[r2SCAN] indium(III) arsenide (InAs) (space group No. 216), triaxial tension, σ1 = σ2 = σ3: triaxial modulus 3B (three times the bulk modulus) = 172 GPa
[transition-state theory on r²SCAN+rVV10] isolated Co adatom on Al(111) under 1.5% biaxial compressive strain (remark: not checked against measurements; the adatom is metastable, as it's lower once it enters or rearranges the surface; functionals disagree on its spin): hopping rate per path in the easiest direction at 25 °C = 2.7e+10 s⁻¹, hopping rate per path in the easiest direction at 100 °C = 7.3e+10 s⁻¹